With DFT-HSE06, we obtain for AgAl2Cu2Ni3 (Pmmm, orthorhombic) a bulk modulus of 153 GPa. Calculations on Ir2Co8Ni (C2/m) with DFT-PBEsol yield a magnetic moment of 1.2 μB/atom. With SCAN, we obtain for YGe2 (P6/mmm) a volume of 21 Å³/atom. Calculations on AgAu4Pd (C2/m, monoclinic) with DFT-r2SCAN yield a volume of 17 Å³/atom. With DFT-HSE06, we obtain for ordered W0.75Mo0.25O3 (I4mm, tetragonal) (at a pressure of 3 GPa) a computed band gap of 1.5 eV. With r2SCAN+SOC, we obtain for C6H14N4O4Te2 (P-1, triclinic) (at a pressure of 1 GPa) a computed smallest direct gap of 1.708 eV. Calculations on CrFeO6Sr4 (C2/m, monoclinic) (+1.6% [001] uniaxial strain) with r2SCANh yield a computed smallest direct gap of 1.481 eV and a largest spin moment on one atom of 3.583 μB. Calculations on RbKP6 (P4/mcc) with B3LYP yield a computed band gap of 2.1 eV. Calculations on C16H10ZnN4O2 (P-1, triclinic) with rVV10 yield a density of 1.807 g/cm³ and a mean distance to the nearest neighbour of 1.204 Å. Calculations on B4BiPSb2 (Pmm2, orthorhombic) with TPSS yield a density of states within about 0.2 eV of the Fermi level of 0.021 states/eV per atom. With HISS, we obtain for Mn6STe5 (R3, rhombohedral) (+0.8% [11-20] uniaxial strain) a magnetic moment of 0.0 μB/atom. With SevenNet-l3i5+D3(BJ) (machine-learned potential), we obtain for BrLaO2Sn (I4mm, tetragonal) (remark: without LO-TO splitting) a highest zone-center phonon of 428 cm-1. Calculations on tetragonal zircon BiO4V (+1.5% [001] uniaxial strain) with DFT-HSE06 yield a computed band gap of 3.8 eV. With DFT-r2SCAN, we obtain for Co2AlGa2 (P-3m1) a volume of 13 Å³/atom. With SevenNet-0 (machine-learned potential), we obtain for MnPbSr (P4/nmm, tetragonal) (remark: not the ground state) a lowest optical phonon at the zone centre (negative if imaginary) of 38.46 cm⁻¹. Calculations on Ca2MoO5 (C2, monoclinic) with DFT-PBEsol yield a formation energy of -2.7 eV/atom.